At the MS2 level, gallium aluminum phosphide (Ga2AlP3) (No. 9) (remark: doubtful: it includes the strain energy of another functional's geometry) shows a formation energy of -0.53 eV/atom.
According to DFT (PBE), ZrHf2SiO8 (No. 3) (on the lattice of Hf2ZrTiO8) (remark: doubtful) has a hole mass (harmonic mean over directions) of 4.056 m_e.
According to rev-vdW-DF2, ordered MoS1.25Se0.25Te0.5 (No. 8) (-0.75% biaxial strain in the (100) plane) has a lattice constant a of 26.86 Å, a lattice constant b of 3.254 Å, a lattice constant c of 5.602 Å, a density of 6.072 g/cm³, a mean distance to the nearest neighbour of 2.468 Å and a shortest distance from Mo to its first shell of neighbours of 2.389 Å.
At the MACE-MPA-0 (machine-learned potential) level, magnesium tin nitride (MgSnN2) (No. 156) (on the lattice of MgGeN2) shows a bulk modulus of 246 GPa.
According to PET-OMAD-S (machine-learned potential), hafnium niobium nitride (HfNb4N5) (No. 87) (+1.5% shear strain between [001] and [100]) has an energy relative to the unstrained cell of 0.701 meV/atom and a shear stress of 1.352 GPa.
According to r2SCAN meta-GGA, IrCu3 intermetallic (No. 65) has a density of states within about 0.2 eV of the Fermi level of 0.532 states/eV per atom and a mean Fermi velocity of 5.402 10⁵ m/s.
At the PBE+U level, copper zinc oxide (CuZnO2) (No. 160) shows a density of states within about 0.2 eV of the Fermi level of 0.557 states/eV per atom and a mean Fermi velocity of 2.701 10⁵ m/s.
At the EAM (force field) level, FeCu3 intermetallic (No. 123) (+2.4% biaxial strain in the (001) plane) shows a volume of 12.1 Å³/atom.
According to DFT (PBE), platinum palladium silicide (PtPdSi2) (No. 31) (+1.6% uniaxial strain along [100]) has a density of states within about 0.2 eV of the Fermi level of 0.226 states/eV per atom.
At the GW (G0W0 from PBE) level, cubic perovskite AlYO3 shows a calculated smallest direct gap of 5.247 eV.
According to HSE06@PBE, ordered GaSe0.25S0.75 (No. 6) has a calculated band gap of 2.58 eV.
According to DFT (PBEsol), CdSrSbF (No. 129) has a mean electron effective mass of 0.20 m_e.
At the DFT (PBE) level, Nb2CN (No. 166) (+1.6% uniaxial strain along [0001], other dimensions held) (remark: without LO-TO splitting) shows a highest zone-center phonon frequency of 662 cm-1.
At the DFT (PBE) level, TaAs (I41md) (-2.25% biaxial strain in the (001) plane, other dimensions held) shows a lowest optical phonon at the zone centre (negative if imaginary) of 127.0 cm⁻¹.
Experiment gives NbLiO3 (R3c) a bulk modulus of 117.38 GPa (trigonal, single crystal, 298 K, Hill average of single-crystal constants, adiabatic, ultrasonic pulse). At the vdW-DF level, rhombohedral NbLiO3 (No. 161) shows a bulk modulus of 100 GPa.
At the DFT (PBE) level, ordered BaZr0.5Ti0.5O3 (No. 25) (at 2 GPa) shows a volume of 14.1 Å³/atom.